Computed values

Cu5ZrSc4 (110) (P4/mmm, tetragonal), t_film = 9.0 Å; HSE06; density of states within about 0.2 eV of the Fermi energy: 0.759 states/eV per atom
Sc2CoAl8 (P4/mmm), neutral C interstitial, 33-atom cell, from the pure elements; r²SCAN+rVV10; formation energy E_f: 0.8 eV
Al2B2P3Sb (R3m, rhombohedral); r²SCAN; computed maximum bandgap in the neighbourhood of the Fermi energy: 0.818 eV; computed highest occupied to lowest unoccupied eigenvalue gap: 0.818 eV
NiFe4Mn (010) (Amm2, orthorhombic), t_film = 4.2 Å; r²SCAN; density of states within about 0.2 eV of the Fermi energy: 0.705 states/eV per atom; spin polarization near E_F: -58.35 %; largest local magnetic moment (spin contribution): 4.065 μB
Ti2Se (110) (C2/m, monoclinic), t_film = 9.8 Å; PET-OMat-S (machine-learned potential); surface energy: 1.3 J/m²
TaHfC2 (R-3m, rhombohedral), neutral vacant hafnium site, 28 atoms per supercell; TPSS; density of states within about 0.4 eV of the Fermi energy: 0.208 states/eV per atom
CuTiZr2 (110) (P4/mmm, tetragonal), t_film = 8.7 Å; MS-PBEl (remark: doubtful: it includes the strain energy of another functional's geometry); surface energy: 1.7 J/m²
TiMoSi (Pnma), Pt substituting for Mo, 1 in 8; GGA-PBEsol; substitutional energy: -0.2 eV
CdSrCs2Cl6 (Fm-3m, cubic), neutral interstitial strontium, 30 atoms per supercell; mBEEF; computed maximum bandgap in the neighbourhood of the Fermi energy: 4.254 eV; computed highest occupied to lowest unoccupied eigenvalue gap: 0.308 eV
AgPdSrBa (F-43m, cubic), neutral vacant silver site, 32 atoms per supercell; SOGGA; density of states within about 0.4 eV of the Fermi energy: 0.538 states/eV per atom
GaTi3C (P4/mbm, tetragonal); mBEEF (remark: doubtful: it includes the strain energy of another functional's geometry); formation enthalpy: -0.7 eV/atom
BaCu2Se2 (Pnma); HSE06; formation enthalpy: -1.1 eV/atom
La2SrP (11-20) (R3m, rhombohedral), t_film = 8.1 Å; HSE06; density of states within about 0.2 eV of the Fermi energy: 1.047 states/eV per atom
ordered Mg0.25Cd0.75S0.25Te0.75 (11-20) (R3m, rhombohedral), t_film = 8.9 Å; HSE06; computed energy band gap: 2.4 eV
WCaSrO5 (P1, triclinic); r²SCAN; formation enthalpy: -2.9 eV/atom
ordered Al2SiSe0.5S0.5 (I-4, tetragonal); MACE-MPA-0 (machine-learned potential); average volume per atom: 23 Å^3/atom
Bi2PtSe (R-3m, rhombohedral); GGA-PBEsol; average volume per atom: 25 Å^3/atom
WMoSSe3 (Pm); rev-vdW-DF2; computed lowest direct bandgap: 1.169 eV
NiFe2Mn (11-20) (R-3m, rhombohedral), t_film = 7.3 Å; GGA-PBEsol (remark: doubtful); surface energy: 3.1 J/m²
Sc2NiAs (Amm2), (010) surface, 9.1 Å film; LDA; density of states within about 0.2 eV of the Fermi energy: 1.015 states/eV per atom
MgSc3In2, (110) film, about 8 Å thick, with Al for the outermost In; r²SCAN; density of states within about 0.2 eV of the Fermi energy: 1.128 states/eV per atom
Zr3Ru2NiGa3 (P-62m); PET-OMat-S (machine-learned potential); single-crystal elastic constant C44: 73.61 GPa; Poisson's ratio (Voigt–Reuss–Hill average): 0.328; longitudinal acoustic velocity (polycrystalline average): 5.147 km s⁻¹; polycrystalline shear wave velocity: 2.607 km s⁻¹; elastic Debye temperature θ_D: 340.2 K
Au3Sb2 (Ibam), (010) surface, 5.7 Å film; HSE06 (remark: doubtful: it includes the strain energy of another functional's geometry); surface energy: 0.5 J/m²
Lu2Ge2O7 (C2/m, monoclinic), nitrogen substitutional on oxygen (site 3 of 3), on 1 of 21 sublattice sites; WC (remark: doubtful); computed maximum bandgap in the neighbourhood of the Fermi energy: 2.246 eV
InRhRuTi (F-43m, cubic); r²SCAN+SOC; density of states within about 0.2 eV of the Fermi energy: 0.137 states/eV per atom
CoCaNaH6 (F-43m, cubic), neutral vacant calcium site, 36 atoms per supercell; r²SCAN; average outward relaxation of the first-neighbor shell around the defect: 0.075 Å; largest displacement magnitude among host-lattice atoms: 0.098 Å
NbSe5 (Cmcm, orthorhombic), 2D form, 3 layers thick; rVV10; density of states within about 0.2 eV of the Fermi energy: 0.392 states/eV per atom
Hf4C2AsSe (11-20) (P-6m2, hexagonal), t_film = 6.8 Å; v2-sregTM; density of states within about 0.2 eV of the Fermi energy: 0.448 states/eV per atom
ZnPd4Ca2Sb3 (P-4m2, tetragonal), neutral vacant palladium site (site 1 of 3), 30 atoms per supercell, pure elements as reference; GGA-PBEsol; formation energy E_f: 1.1 eV
ZnCu6O8 (I4/mmm, tetragonal); r²SCAN; a-axis lattice constant: 6.366 Å; unit-cell parameter c: 9.001 Å
Ru3Pd3Al2Ga4 (C2/m); r²SCAN; formation enthalpy: -0.6 eV/atom
Pd6Ca2Sb3 (P-62m, hexagonal); GGA-PBEsol; single-crystal elastic constant C33: 147.5 GPa; single-crystal elastic constant C44: 30.42 GPa; Poisson's ratio (Voigt–Reuss–Hill average): 0.383; longitudinal acoustic velocity (polycrystalline average): 3.876 km s⁻¹; polycrystalline shear wave velocity: 1.690 km s⁻¹; elastic Debye temperature θ_D: 208.3 K